At the DFT-r2SCAN level, HfPdAuIn [F-43m] shows a shortest Hf–Au distance of 2.87 Å, a shortest Hf–Pd distance of 2.87 Å and a shortest Pd–In distance of 2.87 Å.

At the r2SCAN+rVV10 level, Pr5C2Br9 [P2_1/c] shows a minimum C–C interatomic distance of 1.44 Å, a shortest Pr–C distance of 2.33 Å and a shortest Pr–Br distance of 2.96 Å.

According to DFT-r2SCAN, Li4Sr2PbGe [Pmm2] has a minimum Li–Li interatomic distance of 2.60 Å, a shortest Li–Ge distance of 2.70 Å, a shortest Li–Pb distance of 2.84 Å and a shortest Sr–Ge distance of 3.30 Å.

According to r2SCAN+U, LiNpVO6 [P-1] has a shortest V–O distance of 1.68 Å, a shortest Np–O distance of 1.77 Å and a shortest Li–O distance of 2.05 Å.

According to r2SCAN+rVV10, DyHCl2 [P6_3/mmc] has a shortest Dy–H distance of 2.14 Å and a shortest Dy–Cl distance of 2.77 Å.

According to DFT-r2SCAN, hcp Zn has a minimum Zn–Zn interatomic distance of 2.62 Å.

According to DFT-r2SCAN, SrCaCuGa [Amm2] has a shortest Cu–Ga distance of 2.40 Å, a shortest Ca–Ga distance of 3.08 Å and a shortest Sr–Cu distance of 3.13 Å.

At the DFT-r2SCAN level, La6Ag5In [Cmmm] shows a shortest La–Ag distance of 3.25 Å and a shortest La–In distance of 3.37 Å.

According to DFT-r2SCAN, Rb2KNaH4 [Cmcm] has a shortest Na–H distance of 2.23 Å, a shortest Rb–H distance of 2.76 Å and a shortest K–H distance of 3.01 Å.

According to DFT-r2SCAN, MgAu5Al [P4/mmm] has a shortest Au–Al distance of 2.59 Å, a minimum Au–Au interatomic distance of 2.90 Å and a shortest Mg–Au distance of 2.90 Å.

According to DFT-r2SCAN, CaBi2TaO8 [Cmmm] has a shortest Ta–O distance of 1.96 Å, a shortest Bi–O distance of 2.14 Å and a shortest Ca–O distance of 2.25 Å.

At the r2SCAN+rVV10 level, Na(H2SO4)3(HSO4) [P1] shows a shortest H–O distance of 0.99 Å, a shortest S–O distance of 1.43 Å and a shortest Na–O distance of 2.27 Å.

At the r2SCAN+rVV10 level, BaLaAuTeS2 [Cmcm] shows a shortest Au–S distance of 2.52 Å, a shortest Au–Te distance of 2.78 Å, a shortest La–S distance of 2.92 Å and a shortest Ba–S distance of 3.23 Å.

According to DFT-r2SCAN, MgNiRuGa [Pmmm] has a shortest Mg–Ni distance of 2.57 Å and a shortest Ru–Ga distance of 2.57 Å.

At the DFT-r2SCAN level, Pd8Ga2Sn [C2/m] shows a shortest Pd–Ga distance of 2.48 Å and a shortest Pd–Sn distance of 2.64 Å.

According to DFT-r2SCAN, TiWFe4 [F-43m] has a minimum Fe–Fe interatomic distance of 2.39 Å, a shortest Ti–Fe distance of 2.81 Å and a shortest W–Fe distance of 2.81 Å.